Relaxed structures from a DFT study of these cases:
- Pd in place of one Ti atom 1.3 Å below the Al-terminated Al3Ti(110) surface
- Pd in place of one Ti atom 4.0 Å below the Al-terminated Al3Ti(110) surface

They can include metastable forms, forms that only their symmetry keeps from distorting, and reference structures, such as a clean host or a free molecule. Many lattices were held, and may come from another functional. Learned potentials proposed many of the starting structures, and made any amorphous part.

A slab (42 Al, 1 Pd and 11 Ti atoms), relaxed in rev-vdW-DF2 with the first 18 atoms held:
54
Lattice="9.1961 0 0 -4.0263 7.6053 0 0 0 24.3" pbc="T T F"
Al 4.598 0 5.5
Al 6.992 1.268 5.5
Al 0.191 2.535 5.5
Al 2.585 3.803 5.5
Al 4.979 5.07 5.5
Al -1.823 6.338 5.5
Ti 0 0 6.854
Al 2.394 1.268 6.854
Ti 4.789 2.535 6.854
Al -2.013 3.803 6.854
Ti 0.381 5.07 6.854
Al 2.776 6.338 6.854
Al 4.598 0 8.209
Al 6.992 1.268 8.209
Al 0.191 2.535 8.209
Al 2.585 3.803 8.209
Al 4.979 5.07 8.209
Al -1.823 6.338 8.209
Al 0 0 9.563
Ti 2.397 1.269 9.629
Al 4.788 2.535 9.576
Ti 7.18 3.801 9.629
Al 0.38 5.07 9.564
Ti 2.775 6.338 9.63
Al 6.994 1.26 10.94
Al 0.189 2.535 10.925
Al 2.581 3.81 10.94
Al 4.974 5.076 10.94
Al -1.823 6.337 10.925
Al 0.575 7.598 10.94
Ti 0.018 0.009 12.261
Al 2.396 1.268 12.308
Ti 4.787 2.534 12.295
Al 7.179 3.801 12.308
Ti 0.361 5.06 12.262
Al 2.775 6.337 12.309
Al 4.565 0.018 13.644
Al 6.991 1.303 13.643
Al 0.188 2.534 13.637
Al 2.581 3.766 13.644
Al 5.007 5.05 13.643
Al -1.825 6.337 13.637
Pd 2.769 6.334 14.863
Ti 2.375 1.258 15.01
Ti -2.002 3.809 15.01
Al 4.784 2.534 15.168
Al 0.403 5.082 15.152
Al 5.139 7.589 15.152
Al 0.186 2.533 16.277
Al -1.828 6.336 16.277
Al 4.572 0.085 16.39
Al 6.928 1.329 16.388
Al 2.64 3.736 16.389
Al 4.994 4.983 16.389

A slab (42 Al, 1 Pd and 11 Ti atoms), relaxed in rev-vdW-DF2 with the first 18 atoms held:
54
Lattice="9.1961 0 0 -4.0263 7.6053 0 0 0 24.3" pbc="T T F"
Al 4.598 0 5.5
Al 6.992 1.268 5.5
Al 0.191 2.535 5.5
Al 2.585 3.803 5.5
Al 4.979 5.07 5.5
Al -1.823 6.338 5.5
Ti 0 0 6.854
Al 2.394 1.268 6.854
Ti 4.789 2.535 6.854
Al -2.013 3.803 6.854
Ti 0.381 5.07 6.854
Al 2.776 6.338 6.854
Al 4.598 0 8.209
Al 6.992 1.268 8.209
Al 0.191 2.535 8.209
Al 2.585 3.803 8.209
Al 4.979 5.07 8.209
Al -1.823 6.338 8.209
Al 0.003 0.002 9.563
Ti 2.381 1.26 9.62
Al 4.788 2.535 9.61
Ti -2 3.809 9.62
Al 0.376 5.067 9.563
Ti 2.775 6.337 9.656
Al 7.019 1.257 10.911
Al 0.19 2.534 10.947
Al 2.556 3.813 10.912
Al 4.985 5.099 10.911
Al -1.824 6.337 10.947
Al 0.564 7.576 10.912
Al 2.427 1.283 12.338
Pd 4.783 2.531 12.3
Al 7.143 3.781 12.337
Ti 0.38 5.07 12.276
Al 2.773 6.337 12.317
Ti 5.166 7.603 12.276
Al 0.187 2.533 13.638
Al -1.825 6.335 13.638
Al 7.018 1.25 13.675
Al 2.552 3.816 13.676
Al 4.98 5.101 13.675
Al 0.565 7.569 13.676
Ti 2.773 6.336 14.996
Ti 2.368 1.253 15.087
Ti -1.991 3.814 15.087
Al 4.786 2.533 15.197
Al 0.389 5.073 15.188
Al 5.158 7.599 15.188
Al 4.598 0.017 16.309
Al 6.974 1.274 16.308
Al 0.189 2.533 16.298
Al 2.599 3.792 16.31
Al 4.974 5.05 16.309
Al -1.825 6.335 16.298
